Computed values

DFT-r2SCAN predicts that monoclinic CaGe₂O₆Zn in C2/c, #15 has a bulk over shear modulus of 1.99, a longitudinal sound speed of 5.62 km/s, a transverse sound speed of 3.08 km/s, a mean sound speed of 3.44 km/s, a Debye temperature of 431 K and a minimum lattice thermal conductivity of 1.2 W/(m K).
DFT-r2SCAN predicts that monoclinic Ca₂LaO₆Sb in Pc, #7 has a bulk over shear modulus of 2.04, a longitudinal sound speed of 6.47 km/s, a transverse sound speed of 3.52 km/s, a mean sound speed of 3.93 km/s, a Debye temperature of 489 K and a minimum lattice thermal conductivity of 1.3 W/(m K).
r²SCAN+rVV10 gives LiTl2PaS4 in P2/m a bulk over shear modulus of 1.92, a longitudinal sound speed of 3.34 km/s, a transverse sound speed of 1.85 km/s, a mean sound speed of 2.06 km/s, a Debye temperature of 211 K and a minimum lattice thermal conductivity of 0.46 W/(m K).
DFT-r2SCAN predicts that LiTaO3 in P4mm has a bulk over shear modulus of 2.02, a longitudinal sound speed of 6.39 km/s, a transverse sound speed of 3.49 km/s, a mean sound speed of 3.89 km/s, a Debye temperature of 501 K and a minimum lattice thermal conductivity of 1.4 W/(m K). Experiment gives LiTaO3 (R3c) a longitudinal speed of sound of 6.19 km/s (acoustic velocity for backward Brillouin scattering) and a Debye temperature of 452 K (diffraction, tantalum-rich crystal, X-ray Debye-Waller factor). Experiment gives LiTaO3 (trigonal, R3c) a transverse speed of sound of 3.514 km/s (298 K, Hill average of measured adiabatic single-crystal elastic constants).
DFT-r2SCAN predicts that cubic CuMgPtZr in F-43m, #216 (remark: metallic, and in good metals electrons carry most of the heat) has a bulk over shear modulus of 3.04, a longitudinal sound speed of 4.59 km/s, a transverse sound speed of 2.19 km/s, a mean sound speed of 2.47 km/s, a Debye temperature of 287 K and a minimum lattice thermal conductivity of 0.76 W/(m K).
DFT-r2SCAN predicts that orthorhombic Mo₂RhTa₃ in Cmmm, #65 (remark: metallic, and in good metals electrons carry most of the heat) has a bulk over shear modulus of 2.30, a longitudinal sound speed of 5.25 km/s, a transverse sound speed of 2.75 km/s, a mean sound speed of 3.08 km/s, a Debye temperature of 361 K and a minimum lattice thermal conductivity of 0.93 W/(m K).
DFT-r2SCAN predicts that monoclinic C₂NO₂Ti₆ in C2/m, #12 (remark: metallic, and in good metals electrons carry most of the heat) has a bulk over shear modulus of 1.68, a longitudinal sound speed of 8.76 km/s, a transverse sound speed of 5.05 km/s, a mean sound speed of 5.60 km/s, a Debye temperature of 759 K and a minimum lattice thermal conductivity of 2.2 W/(m K).
DFT-r2SCAN gives orthorhombic Au₃Ga₃Sr in Pmmn, #59 (remark: metallic, and in good metals electrons carry most of the heat) a bulk over shear modulus of 3.11, a longitudinal sound speed of 3.32 km/s, a transverse sound speed of 1.57 km/s, a mean sound speed of 1.77 km/s, a Debye temperature of 194 K and a minimum lattice thermal conductivity of 0.49 W/(m K).
DFT-r2SCAN predicts that monoclinic CaF₅Sb in P2₁/c, #14 has a bulk over shear modulus of 1.96, a longitudinal sound speed of 3.46 km/s, a transverse sound speed of 1.90 km/s, a mean sound speed of 2.12 km/s, a Debye temperature of 259 K and a minimum lattice thermal conductivity of 0.68 W/(m K).
DFT-r2SCAN predicts that orthorhombic MoN₄Sr₃ in Pmn2₁, #31 has a bulk over shear modulus of 5.09, a longitudinal sound speed of 4.65 km/s, a transverse sound speed of 1.83 km/s, a mean sound speed of 2.08 km/s, a Debye temperature of 231 K and a minimum lattice thermal conductivity of 0.64 W/(m K).
DFT-r2SCAN predicts that Zr2BSe in R-3m (remark: metallic, and in good metals electrons carry most of the heat) has a bulk over shear modulus of 1.42, a longitudinal sound speed of 6.37 km/s, a transverse sound speed of 3.84 km/s, a mean sound speed of 4.24 km/s, a Debye temperature of 485 K and a minimum lattice thermal conductivity of 1.2 W/(m K).
DFT-r2SCAN gives triclinic Cu₂Na₂O₁₁Si₄ in P-1, #2 a bulk over shear modulus of 1.84, a longitudinal sound speed of 6.10 km/s, a transverse sound speed of 3.42 km/s, a mean sound speed of 3.81 km/s, a Debye temperature of 472 K and a minimum lattice thermal conductivity of 1.3 W/(m K).
DFT-r2SCAN gives monoclinic AlAu₄Mg in C2/m, #12 (remark: metallic, and in good metals electrons carry most of the heat) a bulk over shear modulus of 4.04, a longitudinal sound speed of 3.48 km/s, a transverse sound speed of 1.50 km/s, a mean sound speed of 1.70 km/s, a Debye temperature of 197 K and a minimum lattice thermal conductivity of 0.55 W/(m K).
DFT-r2SCAN gives tetragonal Al₄Ru₅Zr in P4/mmm, #123 (remark: metallic, and in good metals electrons carry most of the heat) a bulk over shear modulus of 2.15, a longitudinal sound speed of 6.41 km/s, a transverse sound speed of 3.43 km/s, a mean sound speed of 3.84 km/s, a Debye temperature of 473 K and a minimum lattice thermal conductivity of 1.3 W/(m K).
DFT-r2SCAN gives Sc4MgPd3 in P4/mmm (remark: metallic, and in good metals electrons carry most of the heat) a bulk over shear modulus of 2.73, a longitudinal sound speed of 4.98 km/s, a transverse sound speed of 2.47 km/s, a mean sound speed of 2.77 km/s, a Debye temperature of 310 K and a minimum lattice thermal conductivity of 0.78 W/(m K).
r²SCAN+rVV10 predicts that orthorhombic Mg₂MnSe₃ in Imm2, #44 has a bulk over shear modulus of 3.23, a longitudinal sound speed of 4.48 km/s, a transverse sound speed of 2.09 km/s, a mean sound speed of 2.36 km/s, a Debye temperature of 238 K and a minimum lattice thermal conductivity of 0.55 W/(m K).
DFT-r2SCAN gives ScMnAl in Imma (remark: metallic, and in good metals electrons carry most of the heat) a bulk over shear modulus of 1.22, a longitudinal sound speed of 6.49 km/s, a transverse sound speed of 4.07 km/s, a mean sound speed of 4.48 km/s, a Debye temperature of 513 K and a minimum lattice thermal conductivity of 1.2 W/(m K).
r²SCAN+U+rVV10 predicts that monoclinic CrMn₅O₁₂ in C2/m, #12 has a bulk over shear modulus of 1.72, a longitudinal sound speed of 5.58 km/s, a transverse sound speed of 3.19 km/s, a mean sound speed of 3.55 km/s, a Debye temperature of 483 K and a minimum lattice thermal conductivity of 1.4 W/(m K).
DFT-r2SCAN gives monoclinic AlZn₃ in C2/m, #12 (remark: metallic, and in good metals electrons carry most of the heat) a bulk over shear modulus of 4.18, a longitudinal sound speed of 4.25 km/s, a transverse sound speed of 1.81 km/s, a mean sound speed of 2.05 km/s, a Debye temperature of 248 K and a minimum lattice thermal conductivity of 0.72 W/(m K).
DFT-r2SCAN predicts that Ti10C9 in C2/c (remark: metallic, and in good metals electrons carry most of the heat) has a bulk over shear modulus of 1.28, a longitudinal sound speed of 9.99 km/s, a transverse sound speed of 6.18 km/s, a mean sound speed of 6.81 km/s, a Debye temperature of 920 K and a minimum lattice thermal conductivity of 2.6 W/(m K).
DFT-r2SCAN gives BaCuP in P63/mmc a bulk over shear modulus of 1.56, a longitudinal sound speed of 4.62 km/s, a transverse sound speed of 2.71 km/s, a mean sound speed of 3.01 km/s, a Debye temperature of 314 K and a minimum lattice thermal conductivity of 0.69 W/(m K).
r²SCAN+U predicts that GdCu3Fe4O12 in Im-3 has a bulk over shear modulus of 2.05, a longitudinal sound speed of 7.42 km/s, a transverse sound speed of 4.03 km/s, a mean sound speed of 4.50 km/s, a Debye temperature of 621 K and a minimum lattice thermal conductivity of 1.9 W/(m K).
DFT-r2SCAN gives Ta3Mo7 in C2/m (remark: metallic, and in good metals electrons carry most of the heat) a bulk over shear modulus of 2.34, a longitudinal sound speed of 5.67 km/s, a transverse sound speed of 2.96 km/s, a mean sound speed of 3.31 km/s, a Debye temperature of 389 K and a minimum lattice thermal conductivity of 1.0 W/(m K).
r²SCAN+U predicts that monoclinic CoF₅Sr in C2/c, #15 has a bulk over shear modulus of 2.72, a longitudinal sound speed of 5.11 km/s, a transverse sound speed of 2.54 km/s, a mean sound speed of 2.85 km/s, a Debye temperature of 338 K and a minimum lattice thermal conductivity of 0.90 W/(m K).